DFT results

formula; symmetry; system; theory; remark; Hall carrier density at 295 K from the absolute value of the average Hall coefficient [×10²² cm⁻³]; μH(295 K) per nm of mean free path [cm2/V·s]
orthorhombic Ir1 Si1 Ti1; Pnma, No. 62; DFT-r2SCAN optimised structure, b0 < a0 < c0; LAK + Boltzmann transport with a constant mean free path; the same calculation in r2SCAN missed its lab check; 11.8; 0.295
vasilite (Pd16S7); -; r2SCAN-optimized geometry; LAK + Boltzmann transport with a constant mean free path; the same calculation in r2SCAN missed its lab check; 6.20; 0.363
rock-salt scandium monoselenide; Fm-3m, No. 225; r2SCAN-optimized geometry; r²SCAN+SOC + Boltzmann transport with a constant mean free path; "the same calculation in r2SCAN missed its lab check; the lattice has imaginary phonons at 295 K in one or more functionals"; 3.14; 2.08
LaPd2Si2; I4/mmm; r2SCAN structure; r²SCAN + Boltzmann transport with a constant mean free path; "this method missed its lab check; the bands' parts of the mean Hall coefficient nearly cancel, so unequal scattering could change even its sign"; 10.7; 0.479
cubic Al2 Li1 Pt1; Fm-3m, No. 225; r2SCAN-optimized geometry; r²SCAN + Boltzmann transport with a constant mean free path; this method missed its lab check; 2.66; 2.18
orthorhombic In1 Lu1 Rh1; Pnma, No. 62; DFT-r2SCAN optimised structure, b0 < a0 < c0; PBEsol + Boltzmann transport with a constant mean free path; "the same calculation in r2SCAN missed its lab check; so anisotropic that a polycrystal's value can lie far from the mean"; 2.04; 1.75
tetragonal Sc1 Sn2; I41/amd, No. 141; r2SCAN-optimized geometry; HSE06 + Boltzmann transport with a constant mean free path; "the same calculation in r2SCAN missed its lab check; so anisotropic that a polycrystal's value can lie far from the mean"; 3.36; 1.13
orthorhombic Pd2 Si3 Y3; Cmcm, No. 63; crystal structure from r²SCAN, cell edges a, b, c in order of increasing length; r²SCAN + Boltzmann transport with a constant mean free path; "this method missed its lab check; so anisotropic that a polycrystal's value can lie far from the mean"; 1.50; 1.28
YRh2Si; P63/mmc; r2SCAN structure; r²SCAN + Boltzmann transport with a constant mean free path; "this method missed its lab check; the bands' parts of the mean Hall coefficient nearly cancel, so unequal scattering could change even its sign; so anisotropic that a polycrystal's value can lie far from the mean"; 7.33; 0.339
orthorhombic Pt1 Si1 Ti1; Pnma, No. 62; DFT-r2SCAN optimised structure, b0 < a0 < c0; r²SCAN + Boltzmann transport with a constant mean free path; this method missed its lab check; 0.131; 4.95
tetragonal Ge2 Pd2 Sr1; I4/mmm, No. 139; r2SCAN-optimized geometry; r²SCAN+SOC + Boltzmann transport with a constant mean free path; the same calculation in r2SCAN missed its lab check; 17.5; 0.315
Sr5Al9; R-3m; r2SCAN structure; r²SCAN + Boltzmann transport with a constant mean free path; "this method missed its lab check; so anisotropic that a polycrystal's value can lie far from the mean"; 1.20; 2.03